Simulation summary

Formula  Space group  System  Theory  Mean α_L (300–1200 K) from uMLIP molecular dynamics [×10⁻⁶ K⁻¹]
Hf2Zr2O  P4/mmm, no. 123  temperature: 1200  PET-MAD, by classical dynamics  8.3
Hf5Ge4  Pnma, no. 62  temperature: 1200  PET-MAD, by classical dynamics  9.4
BiTh3Te2  P4/mmm, no. 123  temperature: 1200  PET-MAD, by classical dynamics  15.6
YPd2Si2  I4/mmm, no. 139  temperature: 1200  PET-MAD, by classical dynamics  14.4